Task: estimate the ωB97X result for KSr2SbO [P4/mmm, tetragonal].
Answer: calculated band gap Eg 5.16 eV

Task: estimate the DFT (LDA) result for ordered In0.75Ga0.25N [I-42m, tetragonal] (+3% biaxial strain parallel to (001)).
Answer: calculated band gap Eg 0.00 eV

Task: estimate the DFT-HSE06 result for In4GeSb2Te [I-42m, tetragonal].
Answer: calculated band gap Eg 0.29 eV

Task: estimate the DFT-HSE06 result for intermetallic Ru2CoAl3 [P4/mmm, tetragonal].
Answer: calculated band gap Eg 0.00 eV

Q: What does r2SCAN+D3(BJ) give for PtTiTe3S [P3m1, trigonal] (lattice fixed to that of PtPdTe3S)?
A: The calculated band gap Eg is 0.00 eV.

Task: estimate the DFT-r2SCAN result for ordered In0.75Ga0.25P0.5Sb0.5 [Cm, monoclinic] (under 1 GPa pressure) (remark: doubtful: the gap is so narrow that the bands may be crossed or inverted).
Answer: calculated band gap Eg 0.05 eV

Q: What does DFT-r2SCAN give for zirconium mercury telluride (ZrHgTe2) [R-3m, rhombohedral] (lattice fixed to that of ZrHgSe2)?
A: The calculated band gap Eg is 0.00 eV.

Task: estimate the DFT-HSE06 result for cadmium oxide (CdO) [P3m1, trigonal].
Answer: calculated band gap Eg 1.05 eV
In the lab, CdO (phase not stated) shows a band gap of 0.84 eV (low-temperature data where available).

Task: estimate the DD-RSH-CAM result for BaReF6 [R-3].
Answer: calculated band gap Eg 8.98 eV

Task: estimate the TASK result for AcAlF6 [R-3m] (at 8 GPa).
Answer: calculated band gap Eg 11.29 eV

Q: What does DFT-HSE06 give for lead cadmium zinc selenide (PbCd2ZnSe4) [Pm, monoclinic]?
A: The calculated band gap Eg is 1.30 eV.

Q: What does DFT-HSE06 give for RbHS [I4mm] (on the lattice of CsHS)?
A: The calculated band gap Eg is 3.69 eV.

Q: What does r2SCAN+rVV10 give for titanium platinum silicide (TiPtSi) [P63mc, hexagonal]?
A: The calculated band gap Eg is 0.00 eV.

Q: What does DFT-HSE06 give for intermetallic Hf2Au3Cu [P4mm, tetragonal]?
A: The calculated band gap Eg is 0.00 eV.

Q: What does GLLB-SC give for gamma-SeO2 [Pmc21]?
A: The calculated band gap Eg is 6.01 eV.

Q: What does DFT (LDA) give for iron chromium sulfide (FeCr2S4) [C2/m, monoclinic] (-0.8% biaxial strain parallel to (001))?
A: The calculated band gap Eg is 0.00 eV.